r²SCAN+rVV10 run on AsS6Sb3 (space group Pmc21, #26), (010) facet, top layer S, then Sb, S, S and Sb finished: tensile surface stress averaged over directions = 0.6 N/m
r²SCAN+rVV10 run on hexagonal Sb2Te, (01-11) facet, top layer Te, then Sb finished: tensile surface stress averaged over directions = 0.4 N/m
r2SCAN run on Ir2Mg2PtY3Zn (space group Amm2, #38), (010) facet, top layer Y, then Ir finished: tensile surface stress averaged over directions = 0.4 N/m
r²SCAN+rVV10 run on AgCd2GaTe4 (space group I-42m, #121), (001) facet, top layer half a layer of Cd, then 2 Te finished: tensile surface stress averaged over directions = 0.3 N/m
r²SCAN+rVV10 run on ordered GaSb0.25As0.75 (space group P-43m, #215), (100) facet, top layer half a layer of As, then 2 Ga finished: tensile surface stress averaged over directions = 1.0 N/m
r2SCAN run on GaMgN (space group P4/nmm, #129), (100) facet, top layer GaMgN, then GaMgN finished: tensile surface stress averaged over directions = -0.5 N/m
r2SCAN run on AgBPt (space group R-3m, #166), (0001) facet, top layer Ag, then Pt finished: tensile surface stress averaged over directions = 0.1 N/m
r2SCAN run on cubic antiperovskite Ca3OSi, (100) facet, top layer half a layer of Ca2O, then CaSi (remark: The ionisation energy lies outside the usual range, so it may be wrong) finished: tensile surface stress averaged over directions = 0.7 N/m